First-principles data

Crystal & Symmetry & System & Theory & Remark & Result \\
\hline
TaN & P$\bar{6}$m2, #187 & vacancy-mediated Cd diffusion, at a N lattice site with a paired N vacancy, rich limits bounded by the pure elements or by spontaneously forming vacancies, no competing compounds included & RPBE on r²SCAN geometries & the same calculation in r2SCAN missed its lab check; may not be converged with the cell's size; a structure wasn't relaxed in its final electronic state; diffusion in real samples may be far faster & Q with thermal equilibrium vacancies (Ta-rich limit) 4.85 eV; Q with thermal equilibrium vacancies (N-rich limit) 6.74 eV \\
Hf & P6$_3$/mmc, #194 & vacancy-mediated Cd diffusion, substituting for Hf, as a complex with a vacant Hf site & optB86b-vdW on r²SCAN geometries & the same calculation in r2SCAN missed its lab check on differences between solutes & Q with thermal equilibrium vacancies 3.15 eV; diffusion activation energy at constant vacancy concentration 0.83 eV \\